Simulation summary

gaseous CoCl(tmeda), name: chloro(tetramethylethylenediamine)cobalt by ωB97M-V//ωB97X-D3(BJ) (remark: an electronic state is unsure) => weight of Co-centered 3d orbitals in the vertical-ionization hole orbital 93 %, RMS radius of the vertically ionized orbital 0.9 Å
gaseous CoMe(CO)4, name: tetracarbonyl(methyl)cobalt by ωB97M-V//ωB97X-D3(BJ) => weight of Co-centered 3d orbitals in the vertical-ionization hole orbital 67 %, weight of C-centered 2p orbitals in the vertical-ionization hole orbital 14 %, weight of O-centered 2p orbitals in the vertical-ionization hole orbital 10 %, weight of C-centered 2s orbitals in the vertical-ionization hole orbital 5 %, RMS radius of the vertically ionized orbital 1.4 Å